ωB97X-D3(BJ) run on gaseous FeCl(CO)3⁺, quintet, cation of: tricarbonylchloroiron finished: net Hirshfeld charge on the Fe atom = 0.39 e, net Hirshfeld charge on the Cl atom = -0.14 e, lowest carbonyl ligand Hirshfeld charge q(CO) = 0.23 e, most positive Hirshfeld fragment charge of any coordinated CO = 0.26 e, Hirshfeld spin on Fe = 3.53, Hirshfeld spin on Cl = 0.30
ωB97X-D3(BJ) run on gaseous Fe(allyl)2, name: bis(allyl)iron finished: net Hirshfeld charge on the Fe atom = 0.22 e, Hirshfeld charge on each allyl ligand = -0.11 e, Hirshfeld spin on Fe = 2.13, Hirshfeld spin population on each allyl ligand = -0.07
ωB97X-D3(BJ) run on gaseous FeF(CO)2, name: dicarbonylfluoroiron (remark: a ground state's spin is unsure) finished: net Hirshfeld charge on the Fe atom = 0.28 e, net Hirshfeld charge on the F atom = -0.36 e, Hirshfeld fragment charge of each CO ligand = 0.04 e, Hirshfeld spin on Fe = 2.96, Hirshfeld spin on F = 0.12, sum of the C and O Hirshfeld spin populations in each carbonyl ligand = -0.04
ωB97X-D3(BJ) run on gaseous FeF(CO)4, name: tetracarbonylfluoroiron finished: net Hirshfeld charge on the Fe atom = 0.05 e, net Hirshfeld charge on the F atom = -0.33 e, lowest carbonyl ligand Hirshfeld charge q(CO) = 0.01 e, most positive Hirshfeld fragment charge of any coordinated CO = 0.11 e, Hirshfeld spin on Fe = 0.92, Hirshfeld spin on F = 0.04
ωB97X-D3(BJ) run on gaseous Fe(NO)2, name: dinitrosyliron finished: net Hirshfeld charge on the Fe atom = 0.43 e, Hirshfeld charge on each nitrosyl ligand = -0.22 e
ωB97X-D3(BJ) run on gaseous FeCl(CO)4⁺, singlet, cation of: tetracarbonylchloroiron (remark: a ground state's spin is unsure) finished: net Hirshfeld charge on the Fe atom = 0.18 e, net Hirshfeld charge on the Cl atom = -0.08 e, lowest carbonyl ligand Hirshfeld charge q(CO) = 0.22 e, most positive Hirshfeld fragment charge of any coordinated CO = 0.23 e
ωB97X-D3(BJ) run on gaseous FeH(CO)2⁻, triplet, anion of: dicarbonylhydridoiron finished: net Hirshfeld charge on the Fe atom = -0.12 e, net Hirshfeld charge on the H atom = -0.26 e, Hirshfeld fragment charge of each CO ligand = -0.31 e, Hirshfeld spin on Fe = 2.53, Hirshfeld spin on H = 0.02, sum of the C and O Hirshfeld spin populations in each carbonyl ligand = -0.27
ωB97X-D3(BJ) run on gaseous FeBr⁻, quintet, anion of: iron monobromide finished: net Hirshfeld charge on the Fe atom = -0.51 e, net Hirshfeld charge on the Br atom = -0.49 e, Hirshfeld spin on Fe = 3.90, Hirshfeld spin on Br = 0.10
ωB97X-D3(BJ) run on gaseous FeCl2(CO)3⁻, doublet, anion of: tricarbonyldichloroiron finished: net Hirshfeld charge on the Fe atom = -0.05 e, Hirshfeld net atomic charge on each chlorine = -0.41 e, lowest carbonyl ligand Hirshfeld charge q(CO) = -0.13 e, most positive Hirshfeld fragment charge of any coordinated CO = -0.01 e, Hirshfeld spin on Fe = 1.04, Hirshfeld spin density on each chlorine atom = 0.04
ωB97X-D3(BJ) run on gaseous Fe(OH)2⁻, quartet, anion of: dihydroxoiron finished: net Hirshfeld charge on the Fe atom = -0.17 e, net charge of each hydroxo group from Hirshfeld population analysis = -0.42 e, Hirshfeld spin on Fe = 2.90, Hirshfeld spin population per hydroxo ligand = 0.05
ωB97X-D3(BJ) run on gaseous FeF⁻, quintet, anion of: iron monofluoride finished: net Hirshfeld charge on the Fe atom = -0.56 e, net Hirshfeld charge on the F atom = -0.44 e, Hirshfeld spin on Fe = 3.89, Hirshfeld spin on F = 0.11
ωB97X-D3(BJ) run on gaseous FeI2(CO)4⁻, doublet, anion of: tetracarbonyldiiodoiron finished: net Hirshfeld charge on the Fe atom = -0.09 e, min. signed Hirshfeld charge on one I atom = -0.52 e, max. Hirshfeld charge on one I atom = -0.47 e, Hirshfeld fragment charge of each CO ligand = 0.02 e, Hirshfeld spin on Fe = 0.96, lowest spin population on an individual iodine atom from Hirshfeld analysis = 0.07
ωB97X-D3(BJ) run on gaseous FeCp(OH)⁻, quartet, anion of: (cyclopentadienyl)(hydroxo)iron finished: net Hirshfeld charge on the Fe atom = -0.01 e, net Hirshfeld charge on the C₅H₅ ligand = -0.57 e, Hirshfeld charge on the hydroxyl group = -0.42 e, Hirshfeld spin on Fe = 2.87, Hirshfeld spin population of the cyclopentadienyl (Cp) group = 0.06, Hirshfeld spin density on the hydroxide ligand = 0.07
ωB97X-D3(BJ) run on gaseous Fe(CO)3(PH3)⁻, doublet, anion of: tricarbonyl(phosphine)iron finished: net Hirshfeld charge on the Fe atom = -0.22 e, lowest carbonyl ligand Hirshfeld charge q(CO) = -0.27 e, most positive Hirshfeld fragment charge of any coordinated CO = -0.23 e, net charge on coordinated phosphine from Hirshfeld population analysis = -0.02 e, Hirshfeld spin on Fe = 0.87, minimum Hirshfeld spin population of an individual coordinated CO = -0.02
ωB97X-D3(BJ) run on gaseous FeCl3⁺, quintet, cation of: iron trichloride (remark: a ground state's spin is unsure) finished: net Hirshfeld charge on the Fe atom = 0.68 e, min. signed Hirshfeld charge on one Cl atom = 0.05 e, max. Hirshfeld charge on one Cl atom = 0.13 e, Hirshfeld spin on Fe = 4.02, lowest spin population on an individual chlorine atom from Hirshfeld analysis = -0.24, max. Hirshfeld spin on any one Cl atom = 0.46
ωB97X-D3(BJ) run on gaseous Fe(CO), name: carbonyliron (remark: a ground state's spin is unsure; the neutral has a lower form) finished: net Hirshfeld charge on the Fe atom = 0.07 e, Hirshfeld charge on the CO ligand = -0.07 e, Hirshfeld spin on Fe = 4.14, Hirshfeld spin population of the CO ligand = -0.14